[r²SCAN with semicore states] amorphous InGaZnO4 of low density (5.24 g/cm³), O atom (bonded to 1 In and 2 Ga at 1.84 to 2.09 Å), defect-free, quenched sample 4 (remark: such values missed their lab check; a learned potential made the glass): ¹⁷O NMR quadrupolar coupling parameter C_Q = 5.22 MHz